Calculations on orthorhombic Os3O3Br4Cl2 (Immm, no. 71) with optB86b-vdW yield a magnetic moment of 0.0 μB/atom. With r2SCAN+D4, we obtain for tetragonal WOCl4 (tungsten(VI) oxytetrachloride) (I4, no. 79) a magnetic moment of 0.0 μB/atom.